First-principles data

formula; system; method; remark; E_elec(products) − E_elec(reactants) [eV]; ΔG at 200 °C with each gas at 1 bar [eV]; ΔG at 300 °C with each gas at 1 bar [eV]; ΔG at 400 °C with each gas at 1 bar [eV]
reaction Cu(P(CH3)3)(acac)(g) + Al(CH3)3(g) → Cu(s) + Al(acac)(CH3)2(g) + P(CH3)3(g) + CH3(g); acac: acetylacetonate; RPBE//rev-vdW-DF2; this method missed its lab check, putting depositions too far uphill; -0.33; -0.93; -1.03; -1.13
reaction Ru(acac)3(g) + 11/6 Al(CH3)3(g) → Ru(s) + 11/6 Al(acac)(CH3)2(g) + 2/3 CH3CHO(g) + 11/4 C2H4(g) + 5/6 CO2(g); acac: acetylacetonate; optB88-vdW//rev-vdW-DF2; this method missed its lab check, putting depositions too far uphill; -2.27; -4.67; -5.14; -5.59